amorphous InGaZnO4, O atom (bonded to 1 In, 1 Ga and 1 Zn; 3.03 Å from the defect) at an O vacancy (charge 0; the missing O was bonded to 2 In, 1 Ga and 1 Zn; nearest metals In at 2.1 Å, Zn at 2.2 Å, In at 2.3 Å, Ga at 2.4 Å and Zn at 3.3 Å) / DFT-r2SCAN (remark: not checked against measurements; a learned potential made the glass; with the core hole its sign may differ) / O 1s BE shift (initial state only) vs. mean O BE of the defect-free film: -0.41 eV / change in the atom's initial-state O 1s binding energy on introducing the defect: 0.26 eV
low-cristobalite SiO2(101) (single-silanol coverage: 4.9 nm⁻²), band of the Si-O stretch of OH bonded to Si (mixed with the bend of OH bonded to Si; motion of the slab's own bonds; 3 modes per cell) at the reacting site before the step O-H* + SiMe2(NMe2)2 → O-SiMe(NMe2)2* + CH4, A_cell = 1.6 nm² / r²SCAN+rVV10 / mean bond distance of the stretching bonds: 1.630 Å / Cartesian spring constant between the bonded atoms along the internuclear axis: 26.3 eV/Å² / contribution of the assigned motion to the band: 54 %